ordered Ge0.5Si0.5O2 [Cmmm], +0.8% strain applied along the [100] axis by PBEsol → largest Si–ligand distance in the first coordination shell 1.816 Å, average transverse strain -0.097 %
TiGeSi [F222], +3% strain applied along the [100] axis by PBEsol → largest Si–ligand distance in the first coordination shell 2.881 Å, average transverse strain -0.422 %
Mg2CdIn2SiO8 [Cm], (001)-plane biaxial strain: +0.8% by r2SCAN → largest Si–ligand distance in the first coordination shell 1.805 Å, perpendicular strain ε⊥ along the (001) normal -0.944 %
ordered Hf0.5Ti0.5Si2 [Amm2], (001)-plane biaxial strain: +3% by PBE → largest Si–ligand distance in the first coordination shell 2.816 Å, perpendicular strain ε⊥ along the (001) normal -2.254 %
GeSi7 [Amm2], at 1.5 GPa by PBEsol → largest Si–ligand distance in the first coordination shell 2.377 Å, volume strain εV -1.583 %
ordered Zr0.5Ti0.5Si2 [Pmmn], (010)-plane biaxial strain: +1% by r2SCAN → largest Si–ligand distance in the first coordination shell 2.832 Å, perpendicular strain ε⊥ along the (010) normal -0.501 %
ordered Sn0.5Si0.5O2 [C2], (010)-plane biaxial strain: -2.4% by PBE → largest Si–ligand distance in the first coordination shell 1.633 Å, perpendicular strain ε⊥ along the (010) normal 1.117 %
PtPdSi2 [Pmn21], (100)-plane biaxial strain: +0.8% by PBEsol → largest Si–ligand distance in the first coordination shell 2.827 Å, perpendicular strain ε⊥ along the (100) normal -1.000 %
Ni2GeSi [Pmn21] by PBEsol → largest Si–ligand distance in the first coordination shell 2.411 Å
CoAuSi2 [Pmn21] by PBE → largest Si–ligand distance in the first coordination shell 2.722 Å
CoNi3Si8 [Cmmm] by PBEsol → largest Si–ligand distance in the first coordination shell 2.692 Å
SiGe [P21/m], -2.4% biaxial strain in the (001) plane by PBE → largest Si–ligand distance in the first coordination shell 2.422 Å, perpendicular strain ε⊥ along the (001) normal 1.234 %